DFT results

r2SCAN+rVV10 gives an α-In2Se3-type monolayer of Ga2S3 at the transition state of uniform reversal with its dipole opposite to the polar form's (the polar form is taken with its fourfold metal below and sixfold above, in an applied vertical field D/ε0, positive upward, atoms held fixed) (remark: not checked against measurements) an energy relative to its polar form at 2 V/nm of 69.15 meV per 5-atom cell.

r2SCAN+rVV10 gives an α-In2Se3-type monolayer of Ga2Se3 at the transition state of uniform reversal with its dipole opposite to the polar form's (the polar form is taken with its fourfold metal below and sixfold above, in an applied vertical field D/ε0, positive upward, atoms held fixed) (remark: not checked against measurements) an energy relative to its polar form at 2 V/nm of 16.76 meV per 5-atom cell.

GGA-PBEsol gives an α-In2Se3-type monolayer of In2S3 at the transition state of uniform reversal with its dipole opposite to the polar form's (the polar form is taken with its fourfold metal below and sixfold above, in an applied vertical field D/ε0, positive upward, atoms held fixed) (remark: not checked against measurements) an energy relative to its polar form at 2 V/nm of -7.64 meV per 5-atom cell.

GGA-PBEsol gives an α-In2Se3-type monolayer of In2Se3 at the transition state of uniform reversal with its dipole opposite to the polar form's (the polar form is taken with its fourfold metal below and sixfold above, in an applied vertical field D/ε0, positive upward, atoms held fixed) (remark: not checked against measurements) an energy relative to its polar form at 2 V/nm of 7.94 meV per 5-atom cell.